Calculated properties

| crystal | method | remark | log10 of an upper bound on the high-pressure rate constant in s⁻¹ at 200 °C | log10 of an upper bound on the high-pressure rate constant in s⁻¹ at 300 °C | log10 of an upper bound on the high-pressure rate constant in s⁻¹ at 400 °C |
|---|---|---|---|---|---|
| gas-phase reaction AlH3(OH2) → AlH3 + H2O | a collision-limit estimate on ωB97M-V//PBE0-D3(BJ) | not checked against measurements | 7.6 | 9.0 | 10.0 |